the aqueous cleavage of the Si-O bond of Si(OSi(OH)3)2F-OSi(OH)3 (a cluster model of SiO2) by HF2⁻, 3 further explicit waters, etchant at 1 mol/L, associative path
functional: r²SCAN-D4/SMD//B3LYP-D4
remark: this method missed its lab check
Gibbs free energy barrier at 25 °C (largest rise from the reactants or any preceding minimum): 48.8 kJ/mol
log10 of the per-bond transition state theory rate in s⁻¹ at 25 °C in 1 M etchant: 4.3

SiF3(ads) → SiF2(ads) + F(ads) on Si-terminated CoSi2(111)
functional: r²SCAN+rVV10//rev-vdW-DF2
remark: the same calculation in rev-vdW-DF2 missed its lab check
activation energy from the adsorbed reactant: 0.67 eV

P21/c Hf0.5Zr0.5O2 with 6.25% of the cations replaced by Ti, epitaxial constraint: polar phase (001), biaxial strain 0%, orientation of lowest energy for this phase, 1 SQS, Hf15Zr15Ti2O64
functional: r2SCAN meta-GGA
remark: not checked against measurements
ΔE vs. polar Pca21 film: -48.7 meV per formula unit

CH3C(O)O(a) → CH2C(O)O(a) + H(a) on the Mo(111) facet
functional: RPBE//rev-vdW-DF2
activation energy from the adsorbed reactant: 1.05 eV

amorphous InGaZnO4, O atom (bonded to 2 Ga and 1 Zn; 2.46 Å from the defect) at interstitial H (charge -1; as H on metal; nearest metals Zn at 1.6 Å, Ga at 1.9 Å, Zn at 2.7 Å, Zn at 3.0 Å and Zn at 3.6 Å)
functional: LAK on r²SCAN geometries
remark: such values missed their lab check; a learned potential made the glass; usually not the lowest form at this charge
¹⁷O QCC (C_Q): 3.29 MHz

orthorhombic HfO2(100) on amorphous SiO2, O atom (bonded to 2 Si at 1.58 to 1.82 Å with an angle of 89°; 2.4 Å from the defect's centre; 2.3 Å into the amorphous SiO2 from the interface) at interstitial O (charge -2; 4.1 Å into the amorphous SiO2 from the interface) in a stack
functional: PBEsol ΔSCF on HSE06 geometries
remark: atoms' shifts narrowly missed their lab check; one small model of the interface; atoms move off their sites; not converged with the cell's size
ΔEB(O 1s) relative to the same atom in the defect-free system: -3.01 eV
O 1s chemical shift due to initial-state effects, relative to the same atom in the defect-free system: -2.47 eV

zincblende SiGe, complex of interstitial F and a Ge vacancy defect, an ordered alloy, charge -2, spin 1/2, about Cs symmetry, nucleus: Si with 4 Ge at 2.41 to 2.45 Å, 2.45 Å from the atom with the most spin, mean of 2 alike
functional: PBEsol on HSE06 geometries
spin-up minus spin-down electron count in the atom's Voronoi cell: 0.050 electrons

monoclinic Ga2O3, substitutional Y impurity at the Ga site, neutral defects on octahedrally coordinated Ga sites at 1×10²⁰ cm⁻³, orientation-averaged
functional: HSE06 (partly with r²SCAN force constants) + T-matrix and Boltzmann transport
remark: the same calculation in r2SCAN missed its lab check
LTC at 300 K with the defect modelled solely by its mass difference ΔM: 16.1 W/(m·K)
κ_lat at 300 K with the defect modeled as a pure force-constant perturbation: 14.2 W/(m·K)

hafnium zirconium oxide (HfZrO4) in Pc, substitutional Pt impurity at the Hf site, chemically ordered alloy, most stable configuration at every charge state
functional: DD-r²SCAN
remark: the supercell may bias an open shell's anisotropy; not checked against measurements
lowest principal value of the force dipole tensor at defect charge q = +1, Fermi level at the top of the valence band (positive when it dilates the crystal): -4.1 eV
intermediate principal component of the defect elastic dipole in charge state +1, Fermi energy at the valence-band maximum, positive for a defect that expands the host: 3.7 eV
most positive principal value of the elastic dipole tensor for charge state +1, Fermi level pinned at the VBM (positive for an expansive defect): 10.1 eV

scission of surface-bound CHCHCHC into surface-bound CHCHC and CH on Ru(0001) predosed with O to 11.8 atoms/nm², 1.02 nm² surface supercell
functional: RPBE//rev-vdW-DF2
remark: the layer rearranges into a higher form than its reference, and a lower one may exist
Ea,rev (from separately adsorbed products): 0.85 eV

first intermediate in the aqueous cleavage of the Si-Ge bond of Si(GeH3)(OH)2-GeH3 (a cluster model of SiGe) by HF with HCl, 3 further explicit waters, etchant at 1 mol/L, its parts already together, associative path; at this point: adduct
functional: ωB97M-V/SMD//B3LYP-D4
Si–Ge(leaving group) Wiberg bond index: 0.75
IAO net charge q(Si) of the central atom: 1.30 e
IAO-derived partial atomic charge on the Ge being displaced: -0.02 e
Si–F Wiberg index for the newly created bond: 0.42

ordered inverse spinel Zn2SnO4 in P4122, substitutional Bi impurity at the Sn site
functional: r²SCAN with HSE06 band edges
remark: this method missed its lab check on levels
ZPL energy for hole capture by the 0 charge state: 2.28 eV
reorganization energy for hole capture by the q = 0 defect: 0.93 eV
average vibrational quantum for hole capture by a center of charge 0: 58 meV
lower bound on the electron–phonon coupling strength (Huang–Rhys S) for hole capture at defect charge 0: 16.0
classical barrier for nonradiative hole capture in charge state 0: 0.49 eV
PL band width W(300 K) for hole capture by the 0 state: 0.61 eV

gallium antimonide (GaSb) in F-43m, H interstitial at the (111) coherent twin boundary, rotation-type twin, total supercell charge +1
functional: r2SCAN meta-GGA
remark: not checked against measurements
minimum segregation energy over sites in the planar fault, for the side of the polar fault on which the defect has the lower energy, negative if bound to the fault: -0.060 eV

titanium silicide (TiSi2) in Fddd, solute Mg atoms, element-rich limits at μi = μi(pure element) or where a vacancy formation energy reaches zero, other compounds neglected
functional: r2SCAN meta-GGA
remark: not checked against measurements; a lower, disordered structure isn't counted; this route is in doubt
equilibrium activation energy for diffusion by the interstitial mechanism, relative to its most stable site (Ti-rich limit): 3.49 eV
equilibrium activation energy for diffusion by the interstitial mechanism, relative to its most stable site (Si-rich limit): 2.79 eV

MoOCl4/NiAl(110), clean surface, undissociated, 1.08 molecules/nm²
functional: r²SCAN+rVV10 in VASP
remark: this method missed its lab check; at best metastable, as a reacted form is lower in r2SCAN+rVV10
E_slab+ads − E_slab − E_ads,free: -3.24 eV

clean W(110), surface W atom (bonded to H and 10 W; level with the adsorbate-free surface's top heavy atom) beside intact adsorbed SiMe3(NHSiMe3), θ = 0.88 nm⁻²
functional: RPBE ΔSCF on r²SCAN+rVV10 geometries
remark: its lab check passed, but had no case like this; at best metastable, as a reacted form is lower
binding energy of the W 4f7/2 photoemission line (zero at the Fermi level, calibrated using one measured line): 31.17 eV
W 4f7/2 core-level shift with respect to the substrate line: -0.22 eV

amorphous indium gallium zinc oxide with an atomic ratio of In:Ga:Zn = 10:1:1, In atom (bonded to 5 O at 2.05 to 2.17 Å), non-defective cell, melt-quench realization 3
functional: LAK on r²SCAN geometries
remark: such values missed their lab check, which had only other elements; a learned potential made the glass
C_Q(¹¹⁵In): 281 MHz

model native oxide of Cu: Cu2O(100), bridging OH coverage 5.6 per nm², reaction C4H12NOSi* + H2O → C4H13NOSi + OH* at a full inhibitor layer of bis(dimethylamino)dimethylsilane (bound by SiMe2(NMe2)2 + H* → SiC4H12N* + C2H7N; 1.4 per nm²), 1.43 nm² surface unit cell
functional: optB88-vdW//r²SCAN+rVV10
remark: r2SCAN+rVV10 missed its lab check on layers' densities and losses
energy change of reaction from isolated reactants to adsorbed products: 0.76 eV
reaction energy from the separated reactants to the separated products: 0.92 eV
byproduct desorption energy, E_des: 0.16 eV

TaBr3(ads) → TaBr2(ads) + Br(ads) on Si-terminated TaSi2(10-12)
functional: harmonic transition-state theory on optB88-vdW//rev-vdW-DF2
remark: the same calculation in rev-vdW-DF2 missed its lab check on barriers
log10 of the reverse rate coefficient in s⁻¹ per surface site at 300 °C, for unit coverages of the reacting species: 9.5

gas-phase dissociative ionization e⁻ + ZnMe(nPr) → Zn(nPr) + CH3⁺ + 2 e⁻
functional: r²SCAN-D4//ωB97X-D3(BJ)
remark: not checked against measurements
0 K thermochemical limit for the reaction: 13.01 eV

an α-In2Se3-type monolayer of Ga2Se3, at +2% biaxial strain, in a form with sixfold metals and the middle anion moved along a lattice vector, on the polar form's lattice
functional: DFT (PBEsol)
remark: not checked against measurements
energy relative to the polar phase: 52.40 meV per 5-atom cell

a-InGaZnO (In:Ga:Zn = 1:4:1) with one O atom replaced by F, O site originally coordinated by two Ga at 1.82 and 1.83 Å and one Zn at 2.02 Å
functional: DD-PBE0
remark: a learned potential made the glass; not checked against measurements; one site in one model; the ion has left its site, so it's more like an interstitial near a neutral vacancy
(+/−) charge transition level below the CBM: 0.27 eV

saddle point for the gas-phase SiH2Cl2 + N2H4 → SiHCl2NHNH2 + H2 protonolysis reaction, on the singlet potential energy surface
functional: ωB97X-D3(BJ)
d(H–H) of the forming bond: 1.10 Å
H-H Mayer bond order (forming bond): 0.41

polar orthorhombic (Pca21) Hf0.5Zr0.5O2 with Sc on 6.25% of the cation sites and compensating vacancies on 1.56% of the O sites, (001) film at +1% biaxial strain, one quasi-random Hf15Zr15Sc2O63 cell, lowest unconstrained path found for polarization reversal in 32 formula units
functional: HSE06 on r²SCAN+rVV10 geometries
theoretical Eg (at the transition state): 5.10 eV